Calculated properties

compound; space group; system; method; remark; result
ordered WS0.25Se1.75; P3m1; +2.4% (0001) biaxial strain; PET-MAD-S 1.6+D3(BJ) (machine-learned potential); -; "ΔE vs. the undeformed cell 16.83 meV atom⁻¹; mean in-plane stress (negative in compression) 5.277 GPa"
CoPd; C2/m; under biaxial strain of +1% in the (100) plane, other dimensions fixed; MEAM (force field); -; "ΔE vs. the undeformed cell 5.361 meV atom⁻¹; mean in-plane stress (negative in compression) 6.407 GPa"
ordered Si0.5Ge0.5C; P-6m2; -0.75% (10-10) biaxial strain; rev-vdW-DF2; -; "ΔE vs. the undeformed cell 1.246 meV atom⁻¹; mean in-plane stress (negative in compression) -1.725 GPa"
Li3Cu3PAs; P3m1; +2% strain along the [1-100] axis, no transverse cell relaxation; PET-OMat-S (machine-learned potential); -; "ΔE vs. the undeformed cell 1.591 meV atom⁻¹; σ_uniaxial (tensile > 0) 1.787 GPa"
HfNbAlC; P-3m1; -1.5% uniaxial deformation along [0001]; PET-MAD-S 1.6 (machine-learned potential); -; "ΔE vs. the undeformed cell 3.006 meV atom⁻¹; σ_uniaxial (tensile > 0) -4.033 GPa"
NbSiC2; P3m1; +2% strain along the [11-20] axis, no transverse cell relaxation; PET-OMAD-S (machine-learned potential); -; "ΔE vs. the undeformed cell 5.003 meV atom⁻¹; σ_uniaxial (tensile > 0) 6.407 GPa"
thiogallate-type CdAl2S4; -; +1.2% (110) biaxial strain; PBEsol; -; "ΔE vs. the undeformed cell 1.460 meV atom⁻¹; mean in-plane stress (negative in compression) 0.983 GPa"
ordered W0.5Mo0.5S1.5Se0.5; P3m1; -1.5% (0001) biaxial strain; GFN1-xTB (tight binding); doubtful: it relaxed to a cell whose proportions differ from the given one's by over 8%; "ΔE vs. the undeformed cell 5.228 meV atom⁻¹; mean in-plane stress (negative in compression) -3.226 GPa"
ordered Ga0.5Al0.5As0.5Sb0.5; R3m; +2% (0001) biaxial strain; LDA; -; "ΔE vs. the undeformed cell 7.734 meV atom⁻¹; mean in-plane stress (negative in compression) 2.454 GPa"
AlB3Sb4; P-43m; [001], [110] shear strain component = +2.25%; CHGNet 0.3.0 (machine-learned potential); -; "ΔE vs. the undeformed cell 0.316 meV atom⁻¹; τ 0.188 GPa"
ordered W0.375Mo0.625; Cmm2; +3.6% strain along the [100] axis, no transverse cell relaxation; PET-OMat-S (machine-learned potential); -; "ΔE vs. the undeformed cell 27.33 meV atom⁻¹; σ_uniaxial (tensile > 0) 14.66 GPa"
B1 ZnO; -; -1% (001) biaxial strain; r2SCAN+D3(BJ)-ATM; -; "ΔE vs. the undeformed cell 1.538 meV atom⁻¹; mean in-plane stress (negative in compression) -2.613 GPa"
Ag2ZnC4N4S4; C2/c; -1.5% uniaxial deformation along [100]; PBEsol; -; "ΔE vs. the undeformed cell 0.425 meV atom⁻¹; σ_uniaxial (tensile > 0) -0.414 GPa"
alpha-Si3N4; -; under biaxial strain of +1% in the (0001) plane, other dimensions fixed; GFN1-xTB (tight binding); -; "ΔE vs. the undeformed cell 3.060 meV atom⁻¹; mean in-plane stress (negative in compression) 4.223 GPa"
ordered Sn0.5Ge0.5Sb2Te4; -; 2D sheet, +1.6% in-plane uniaxial strain perpendicular to the shortest lattice vector, other dimensions fixed; PET-OMat-S (machine-learned potential); -; "ΔE vs. the undeformed cell 1.012 meV atom⁻¹; σ2D (uniaxial, tensile positive) 0.842 N/m"
NiAs-type AlP; P6_3/mmc; -0.5% (0001) biaxial strain; PET-OMat-S (machine-learned potential); -; "ΔE vs. the undeformed cell 0.594 meV atom⁻¹; mean in-plane stress (negative in compression) -1.182 GPa"
WMoIrPt; Pmm2; +1% uniaxial deformation along [001]; MACE-MPA-0 (machine-learned potential); -; "ΔE vs. the undeformed cell 2.165 meV atom⁻¹; σ_uniaxial (tensile > 0) 4.543 GPa"
LaLuY2O6; P3m1; -2.25% (0001) biaxial strain; PW91; doubtful: it includes the strain energy of another functional's geometry; ΔE vs. the undeformed cell 17.20 meV atom⁻¹
SnSi2CGe2; P3m1; -2% uniaxial deformation along [0001]; r2SCAN; -; "ΔE vs. the undeformed cell 5.177 meV atom⁻¹; σ_uniaxial (tensile > 0) -4.197 GPa"
CuAu-ordered Ga0.5Al0.5N; P-4m2; +3% (110) biaxial strain; PET-OMat-S (machine-learned potential); -; "ΔE vs. the undeformed cell 16.39 meV atom⁻¹; mean in-plane stress (negative in compression) 7.541 GPa"
ordered W0.5Mo0.5Se2; P-6m2; -1% (0001) biaxial strain; PET-MAD-S 1.6+D3(BJ) (machine-learned potential); -; "ΔE vs. the undeformed cell 2.715 meV atom⁻¹; mean in-plane stress (negative in compression) -2.130 GPa"
SiGe11; P3m1; -1.5% uniaxial deformation along [11-20]; PET-OMat-S (machine-learned potential); -; "ΔE vs. the undeformed cell 1.968 meV atom⁻¹; σ_uniaxial (tensile > 0) -1.763 GPa"
beta-FeB; Pnma; +1.2% biaxial strain in the (001) plane; PBE; doubtful; ΔE vs. the undeformed cell 3.396 meV atom⁻¹
HfGeSi4N8; R3m; -3% (10-10) biaxial strain; PET-OMAD-S (machine-learned potential); -; "ΔE vs. the undeformed cell 31.55 meV atom⁻¹; mean in-plane stress (negative in compression) -18.67 GPa"